First-principles data

crystal; symmetry; system; theory; remark; result
Zr2Ru3PdSi3(010) surface; Amm2, no. 38; 21.7 Å film; HSE12s; -; computed energy gap 0.0 eV
VNi; Cmmm; -; r2SCAN meta-GGA; -; "crystal density 7.842 g cm⁻³; avg. NN distance r_NN 2.502 Å; mean interatomic distance between nickel and its 12 nearest neighbouring atoms 2.543 Å"
NaO(010) surface; Immm, no. 71; 4.8 Å film; r2SCAN meta-GGA; -; specific surface energy 0.5 J/m2
Y7FeI12; R-3, no. 148; zirconium dopant on an yttrium site (ZrY) (6-fold site), 1 in 14; r2SCAN meta-GGA; -; "lattice parameter a 15.60 Å; lattice parameter c 10.64 Å; mean distance between the dopant and its 6 nearest neighbours 2.999 Å; atomic volume change ΔΩ/Ω_0 -1.356 %"
Cr2AgS4; I4_1/amd, no. 141; neutral interstitial silver (Ag(i)), 28-atom cell, from the pure elements; r2SCAN meta-GGA; -; E_f 0.7 eV
Ba2Ag2S2Se; C2/m; -; HSE06 hybrid DFT; -; shortest nearest-neighbor distance 2.542 Å
V3CrRh20; Fmm2, no. 42; -; DFT (PBEsol); -; cell volume per atom 13 Å^3/atom
Y4Co4Ga; C2/m, no. 12; -; DFT (PBEsol); -; cell volume per atom 18 Å^3/atom
Ba2YB2O6Cl; P2_1/m, no. 11; neutral boron monovacancy (VB) (site 1 of 2), 48-atom cell, from the pure elements; r2SCAN meta-GGA; -; E_f 9.7 eV
V6IrRh3; Amm2, no. 38; -; r2SCAN meta-GGA; -; "mean density of states in a window of roughly ±0.4 eV centred on E_F 1.009 states/eV per atom; energy relative to the composition-weighted average of V3Rh2 and V3Ir2 in their I4/mmm forms -3.358 meV atom⁻¹"
Ga3Al3P5Sb; P3m1, no. 156; neutral antisite aluminum on the gallium sublattice (AlGa) (site 2 of 3), 36-atom cell, from the pure elements; r²SCAN+SOC; doubtful: it includes the strain energy of another functional's geometry; E_f -0.1 eV
Co3GaAl3; R-3m, no. 166; neutral antisite aluminum on the gallium sublattice (AlGa), 28-atom cell; DFT (PBEsol); -; "average outward displacement of the defect's nearest neighbors 0.006 Å; max. displacement of host atoms 0.016 Å"